ThRhAl (space group P-62m) was studied in DFT-r2SCAN, where its V/N equals 20.5 Å3/atom.
Within DFT-r2SCAN, CrCu3Si8P12 (space group P1) is found to have a formation energy from the elements of -0.24 eV per atom.